1. TiNiCu2Al8 (P422), -1.2% (110) biaxial strain: GGA-PBEsol density of states within about 0.4 eV of the Fermi energy 0.448 states/eV per atom, energy relative to the unstrained structure 1.787 meV atom⁻¹, avg. in-plane stress (+ = tension) -1.733 GPa
2. ordered Ba0.5Ca0.5MgZn (Amm2), +2% (100) biaxial strain: MACE-MPA-0 (machine-learned potential) mean atomic volume 27 A^3/atom
3. BaSr2Ti3O9 (P4/mmm), -1.6% (001) biaxial strain: GGA-PBEsol mean atomic volume 12 A^3/atom
4. ordered MgSe0.75Te0.25 (P3m1): GGA-PBE mh* (harmonic average over directions) 0.512 m_e
5. CoFe (Pm-3m): GGA-PBEsol density ρ 8.709 g/cm³, average nearest-neighbour interatomic distance 2.422 Å, a 2.797 Å, average Co-site bond length (12 nearest neighbors) 2.547 Å [experiment: density = 8.23 g/cm³ (wairauite, calculated from X-ray cell), a = 2.855 Å (CsCl type (B2))]
6. Cr2HfO5 (C2/c): PBE+U magnetic moment 0.8 μB per atom
7. Sc2NiZn (P63cm): GGA-PBE maximum spin magnetic moment on a single atom 0.000 μ_B
8. BeAl (P-6m2), under 6 GPa: LDA calculated bandgap energy 0.0 eV